formula & case & theory & remark & lg θ$_{eq}$ for molecular adsorption at 250 °C, with no reactions considered \\
\hline
bare W(110) & H2O adsorbed on a full inhibitor layer of 1,3-dimethylimidazol-2-ylidene (bound by IMe → C5H7N2* + ½ H2; 3.4 per nm²), 1.48 nm² cell, gas at 10 Pa & transition-state theory on r2SCAN+rVV10 & this method missed its lab check on layers' densities and losses & -7.3 \\
clean (0001) surface of ruthenium & bis(ethylcyclopentadienyl)ruthenium adsorbed on a full inhibitor layer of (dimethylamino)dimethyl(octyl)silane (bound by SiMe2(nOct)(NMe2) → SiC12H28N* + ½ H2; 1.9 per nm²), less one molecule per cell,, lateral cell area 1.57 nm², under 10 Pa of gas & transition-state theory on rev-vdW-DF2//r2SCAN+rVV10 & not checked against measurements; the reference layer relaxed to a lower form; with estimated vibrations & -4.0 \\
amorphous HfO$_2$ film surface with an areal OH density of 6.7/nm² & tetrakis(dimethylamido)hafnium adsorbed on a full inhibitor layer of butyl(dimethylamino)dimethylsilane (bound by SiMe2(nBu)(NMe2) + H* → SiC6H15* + C2H7N; 2.5 per nm²), lateral cell area 1.19 nm², under 10 Pa of gas & transition-state theory on optB88-vdW//r2SCAN+rVV10 & not checked against measurements; one patch of a glass that a learned potential made; with estimated vibrations & -5.7 \\
clean (111) surface of copper & (benzene)(1,3-cyclohexadiene)ruthenium adsorbed on a full inhibitor layer of aniline (bound by aniline → C6H6N* + ½ H2; 5.4 per nm²), lateral cell area 1.48 nm², under 10 Pa of gas & transition-state theory on optB88-vdW//r2SCAN+rVV10 & not checked against measurements; with estimated vibrations & -8.9 \\
bare TiN(100) slab & tricarbonyl(trimethylenemethane)ruthenium adsorbed on a full inhibitor layer of pinacolborane (bound by HBpin → HBpin*; 2.2 per nm²), less one molecule per cell,, lateral cell area 1.78 nm², under 10 Pa of gas & transition-state theory on optB88-vdW//r2SCAN+rVV10 & not checked against measurements; its electronic state is in doubt; the inhibitors move aside, over an unknown barrier; with estimated vibrations & -2.7 \\
amorphous SiO2 with 4.1 OH per nm² & (1,3-cyclohexadiene)(methylcyclopentadienyl)iridium adsorbed, 1.45 nm² cell, gas at 10 Pa & transition-state theory on HSE06-D3(BJ)//r2SCAN+rVV10 & not checked against measurements; one patch of a glass that a learned potential made; the slab has a lower form & -3.6 \\